With PBEsol, we obtain for AgScSSe [R-3m, #166] a single-crystal elastic constant C33 of 110.9 GPa, a single-crystal elastic constant C44 of 37.09 GPa and a ν (Hill average) of 0.418.
Calculations on Al4PAsSb2 [R3m] with CAM-B3LYP+SOC yield a single-crystal elastic constant C33 of 148.3 GPa, a single-crystal elastic constant C44 of 38.95 GPa, a ν (Hill average) of 0.237, a Vickers hardness (empirical model) of 6.638 GPa, a longitudinal sound velocity vl (polycrystalline) of 5.834 km/s and a transverse sound velocity vt of the polycrystalline aggregate of 3.423 km/s.
With PBEsol, we obtain for InCdRbCl6 [P312, #149] a single-crystal elastic constant C33 of 15.33 GPa, a single-crystal elastic constant C44 of 6.51 GPa, a ν (Hill average) of 0.327, a longitudinal sound velocity vl (polycrystalline) of 2.819 km/s, a transverse sound velocity vt of the polycrystalline aggregate of 1.430 km/s and an elastic Debye temperature θD of 151.9 K.
Calculations on Mo6NbHf [P4/mmm, #123] with PBEsol yield a single-crystal elastic constant C33 of 420.2 GPa, a single-crystal elastic constant C44 of 77.52 GPa, a ν (Hill average) of 0.323, a longitudinal sound velocity vl (polycrystalline) of 5.812 km/s, a transverse sound velocity vt of the polycrystalline aggregate of 2.975 km/s and an elastic Debye temperature θD of 393.5 K.
With PBEsol, we obtain for CaYS2 [P63/mmc] a single-crystal elastic constant C33 of 142.0 GPa, a single-crystal elastic constant C44 of 52.81 GPa, a ν (Hill average) of 0.247, a longitudinal sound velocity vl (polycrystalline) of 6.119 km/s, a transverse sound velocity vt of the polycrystalline aggregate of 3.544 km/s and an elastic Debye temperature θD of 422.6 K.
Calculations on Cs3HF2 [P-3m1] with LDA yield a single-crystal elastic constant C33 of 33.00 GPa, a single-crystal elastic constant C44 of 16.27 GPa, a ν (Hill average) of 0.308, a longitudinal sound velocity vl (polycrystalline) of 2.828 km/s, a transverse sound velocity vt of the polycrystalline aggregate of 1.491 km/s and an elastic Debye temperature θD of 168.3 K.
Calculations on Al3NiIr2Ti3 [P-62m, #189] with BEEF-vdW yield a single-crystal elastic constant C33 of 243.4 GPa, a single-crystal elastic constant C44 of 97.50 GPa, a ν (Hill average) of 0.284, a longitudinal sound velocity vl (polycrystalline) of 5.833 km/s, a transverse sound velocity vt of the polycrystalline aggregate of 3.201 km/s and an elastic Debye temperature θD of 431.1 K.
Calculations on Sc3NiGa3Si2 [P-62m] with PBEsol yield a single-crystal elastic constant C33 of 200.2 GPa, a single-crystal elastic constant C44 of 100.7 GPa, a ν (Hill average) of 0.244, a longitudinal sound velocity vl (polycrystalline) of 6.171 km/s, a transverse sound velocity vt of the polycrystalline aggregate of 3.589 km/s and an elastic Debye temperature θD of 471.7 K.
With r2SCAN, we obtain for Zr2CuSb3 [P-4m2, #115] a single-crystal elastic constant C33 of 165.2 GPa, a single-crystal elastic constant C44 of 36.81 GPa, a ν (Hill average) of 0.292, a longitudinal sound velocity vl (polycrystalline) of 4.570 km/s, a transverse sound velocity vt of the polycrystalline aggregate of 2.478 km/s and an elastic Debye temperature θD of 292.9 K.
With PBEsol, we obtain for AgReO4 [I-4] a single-crystal elastic constant C33 of 4.76 GPa, a single-crystal elastic constant C44 of 1.24 GPa, a ν (Hill average) of 0.349, a longitudinal sound velocity vl (polycrystalline) of 1.110 km/s, a transverse sound velocity vt of the polycrystalline aggregate of 0.534 km/s and an elastic Debye temperature θD of 57.71 K.
Calculations on Zn2RuZr3 [P4/mmm, #123] with PBEsol yield a single-crystal elastic constant C33 of 167.7 GPa, a single-crystal elastic constant C44 of 61.99 GPa, a ν (Hill average) of 0.335, a longitudinal sound velocity vl (polycrystalline) of 5.096 km/s, a transverse sound velocity vt of the polycrystalline aggregate of 2.539 km/s and an elastic Debye temperature θD of 326.7 K.
With PBEsol, we obtain for RhRuCaAs2 [I-4m2, #119] a single-crystal elastic constant C33 of 104.0 GPa, a single-crystal elastic constant C44 of 39.91 GPa, a direction-averaged ωp of 3.723 eV, a Drude ħω_p (ab-plane component) of 3.201 eV, a free-carrier plasma energy in the c direction of 4.592 eV and a ⟨ρλ⟩ (orientational average) of 18.74 10⁻¹⁶ Ω m².
With PBEsol, we obtain for Sc3AgGa2 [P4/mmm] a single-crystal elastic constant C33 of 92.93 GPa, a single-crystal elastic constant C44 of 67.83 GPa, a ν (Hill average) of 0.358, a longitudinal sound velocity vl (polycrystalline) of 4.669 km/s, a transverse sound velocity vt of the polycrystalline aggregate of 2.197 km/s and an elastic Debye temperature θD of 278.1 K.
With PBEsol, we obtain for SnRh3Sr2 [R-3m, #166] a single-crystal elastic constant C33 of 193.2 GPa, a single-crystal elastic constant C44 of 36.82 GPa, a direction-averaged ωp of 3.779 eV, a Drude ħω_p (ab-plane component) of 3.377 eV, a free-carrier plasma energy in the c direction of 4.475 eV and a ⟨ρλ⟩ (orientational average) of 15.93 10⁻¹⁶ Ω m².
Calculations on Ti3Se2Te4 [P-3m1, #164] with r²SCAN+D3(BJ) yield a single-crystal elastic constant C33 of 37.66 GPa, a single-crystal elastic constant C44 of 16.21 GPa and a ν (Hill average) of 0.222.
With PBEsol, we obtain for Al2Zn2Sr [P4/mmm, #123] a single-crystal elastic constant C33 of 109.0 GPa, a single-crystal elastic constant C44 of 56.82 GPa, a direction-averaged ωp of 5.724 eV, a Drude ħω_p (ab-plane component) of 6.074 eV, a free-carrier plasma energy in the c direction of 4.948 eV and a ⟨ρλ⟩ (orientational average) of 13.64 10⁻¹⁶ Ω m².
Calculations on In3Au2Sb [R3m, #160] with PBEsol yield a single-crystal elastic constant C33 of 97.82 GPa, a single-crystal elastic constant C44 of 15.84 GPa, a direction-averaged ωp of 5.780 eV, a Drude ħω_p (ab-plane component) of 5.744 eV, a free-carrier plasma energy in the c direction of 5.851 eV and a ⟨ρλ⟩ (orientational average) of 14.19 10⁻¹⁶ Ω m².
Calculations on ZnRu3V2 [P4/mmm, #123] with PBEsol yield a single-crystal elastic constant C33 of 350.0 GPa, a single-crystal elastic constant C44 of 111.1 GPa, a ν (Hill average) of 0.307, a longitudinal sound velocity vl (polycrystalline) of 6.269 km/s, a transverse sound velocity vt of the polycrystalline aggregate of 3.308 km/s and an elastic Debye temperature θD of 466.6 K.
Calculations on Lu2CdSiO6 [R-3, #148] with PBEsol yield a single-crystal elastic constant C33 of 202.8 GPa, a single-crystal elastic constant C44 of 43.88 GPa, a ν (Hill average) of 0.330, a longitudinal sound velocity vl (polycrystalline) of 5.063 km/s, a transverse sound velocity vt of the polycrystalline aggregate of 2.553 km/s and an elastic Debye temperature θD of 378.1 K.
Calculations on Fe2BaC2 [I4/mmm, #139] with PBEsol yield a single-crystal elastic constant C33 of 178.2 GPa, a single-crystal elastic constant C44 of 37.09 GPa, a ν (Hill average) of 0.272, a longitudinal sound velocity vl (polycrystalline) of 5.774 km/s, a transverse sound velocity vt of the polycrystalline aggregate of 3.231 km/s and an elastic Debye temperature θD of 450.2 K.
Calculations on HgPdSc4 [P4/mmm, #123] with PBEsol yield a single-crystal elastic constant C33 of 101.7 GPa, a single-crystal elastic constant C44 of 52.89 GPa, a ν (Hill average) of 0.308, a longitudinal sound velocity vl (polycrystalline) of 4.409 km/s, a transverse sound velocity vt of the polycrystalline aggregate of 2.324 km/s and an elastic Debye temperature θD of 280.9 K.
With PBEsol, we obtain for Ga3Zn2Sr [P6/mmm, #191] a single-crystal elastic constant C33 of 123.4 GPa, a single-crystal elastic constant C44 of 18.52 GPa, a direction-averaged ωp of 7.270 eV, a Drude ħω_p (ab-plane component) of 7.193 eV, a free-carrier plasma energy in the c direction of 7.423 eV and a ⟨ρλ⟩ (orientational average) of 10.17 10⁻¹⁶ Ω m².
With PBEsol, we obtain for Ti2Pd2Ni2InAl [P-4m2] a single-crystal elastic constant C33 of 191.6 GPa, a single-crystal elastic constant C44 of 78.51 GPa, a ν (Hill average) of 0.373, a longitudinal sound velocity vl (polycrystalline) of 5.293 km/s, a transverse sound velocity vt of the polycrystalline aggregate of 2.383 km/s and an elastic Debye temperature θD of 329.5 K.
With PBEsol, we obtain for Zn2Au2LaMg [P-3m1, #164] a single-crystal elastic constant C33 of 101.6 GPa, a single-crystal elastic constant C44 of 6.19 GPa and a ν (Hill average) of 0.406.